Calculated properties

crystal & space group & system & method & remark & result \\
\hline
tetragonal ScCo2Al2 & I4/mmm, #139 & - & LDA & doubtful: it includes the strain energy of another functional's geometry & ΔHf -0.3 eV atom⁻¹ \\
Sc4Mn4Si3Ge & Pm & - & HSE06 & - & mean density of states in a window of roughly ±0.4 eV centred on EF 0.413 states/eV per atom; degree of spin polarisation around EF -48.48 %; largest atomic spin magnetic moment 4.070 μ_B \\
tetragonal FeCo2Ir2ZnGa2 & P4/mmm, #123 & 2 + 2 superlattice & HISS & - & total magnetic moment per atom 0.8 Bohr magnetons per atom \\
Ag2AlGaO4 & R-3m & 2 + 2 superlattice & vdW-DF2 & doubtful & hole eff. mass (directional harmonic avg.) 0.836 m_0 \\
rhombohedral CsSbTe2 & R3m, #160 & - & rMS-RPBEl & - & mean atomic volume 41 Å3/atom \\
cubic MnRhCoGa & F-43m, #216 & - & PBEsol & - & a-axis length 5.822 angstrom; D_calc 9.641 g cm⁻³; mean NN distance 2.521 angstrom; mean interatomic distance between gallium and its 8 nearest neighbouring atoms 2.521 angstrom \\
monoclinic LiMgIr4Sn4 & P21/m, #11 & 2 + 2 superlattice & optB88-vdW & doubtful: it includes the strain energy of another functional's geometry & ΔHf -0.2 eV atom⁻¹ \\
monoclinic Ba4AgAuO4F2 & C2/m, #12 & - & HSE06 & - & mean interatomic distance between barium and its 3 nearest neighbouring atoms 2.528 angstrom \\
cubic Mg2C & Fm-3m, #225 & - & PBEsol & - & median photon energy hν for optical transitions 4.176 eV \\
BaAg2ZnSi & Imm2 & - & PBEsol & - & ΔHf -0.2 eV atom⁻¹ \\
monoclinic SrLiSbTe3 & P21/m, #11 & - & PET-OMAD-S (machine-learned potential) & - & mean atomic volume 31 Å3/atom \\
KRuO3 & Pm-3m & - & RPA@r2SCAN & - & ΔHf -1.2 eV atom⁻¹ \\
NbTaGa & P63/mmc & - & r2SCAN & - & mean atomic volume 17 Å3/atom \\
tetragonal BaPtSnGe2 & I4mm, #107 & - & PET-MAD-S 1.6 (machine-learned potential) & - & ΔHf -0.7 eV atom⁻¹ \\
trigonal Ni3Pd3Cd2 & P-3m1, #164 & 2 + 2 superlattice & r2SCAN & - & mean atomic volume 15 Å3/atom \\
cubic PtAg3 & Pm-3m, #221 & - & PBEsol & - & mean atomic volume 16 Å3/atom \\
Sc6Ru4FeCo & P4/mmm & 1 + 1 superlattice & PBEsol+SOC & - & largest atomic spin magnetic moment 1.695 μ_B; largest absolute orbital contribution to an atom's magnetic moment 0.078 μ_B \\
orthorhombic ordered GaAs0.5P0.5 & Pca21, #29 & 2 + 2 superlattice & r2SCAN-L & - & hole eff. mass (directional harmonic avg.) 0.222 m_0 \\
orthorhombic Li2Au2Ni & Pmmn, #59 & 2 + 2 superlattice & PBEsol & - & D_calc 10.99 g cm⁻³; mean NN distance 2.564 angstrom; a-axis length 2.677 angstrom; lattice parameter b 20.15 angstrom; cell length c 5.226 angstrom; mean interatomic distance between gold and its 12 nearest neighbouring atoms 2.752 angstrom \\
Li2Se2AsPS2 & Pm & 3 + 3 superlattice & PBEsol & - & ΔHf -0.6 eV atom⁻¹ \\
triclinic Fe3CuBi2Sb2Te4 & P1, #1 & 2 + 2 superlattice & r2SCAN & not the ground state & D_calc 6.381 g cm⁻³; mean NN distance 2.592 angstrom; a-axis length 6.265 angstrom; lattice parameter b 8.787 angstrom; cell length c 13.26 angstrom; average Sb nearest-neighbor distance 2.568 angstrom \\
cubic MgZrCo4 & F-43m, #216 & - & rVV10 & - & K0 150 GPa \\
monoclinic K2InGaS4 & C2, #5 & 1 + 1 superlattice & PBEsol & - & calculated band gap 2.6 eV \\
monoclinic TiSnSe4 & C2/m, #12 & - & rev-vdW-DF2 & - & mean density of states in a window of roughly ±0.4 eV centred on EF 0.405 states/eV per atom \\